Ga-I, +3.6% [010]/[001] shear strain by DFT (LDA) → density of states within about 0.2 eV of the Fermi level 0.213 states/eV per atom, mean Fermi velocity 7.934 10⁵ m/s, energy relative to the unstrained cell 3.389 meV/atom, shear stress 1.639 GPa
HfC (#225), using the NbC cell parameters by DFT-PBE → density of states within about 0.2 eV of the Fermi level 0.138 states/eV per atom, Drude plasma energy (mean over directions) 3.525 eV, resistivity times mean free path, ρλ (mean over directions) 28.32 10⁻¹⁶ Ω m²
h-Al₂Ti by LDA (VWN) → density of states within about 0.2 eV of the Fermi level 0.436 states/eV per atom
TaNb2 (I4/mmm), on the lattice of TaMo2 by DFT-r2SCAN → density of states within about 0.2 eV of the Fermi level 1.160 states/eV per atom, mean Fermi velocity 5.538 10⁵ m/s, shear modulus (Hill average) 56.12 GPa, Young's modulus (Hill average) 157.0 GPa, elastic constant C11 369.1 GPa, elastic constant C12 205.8 GPa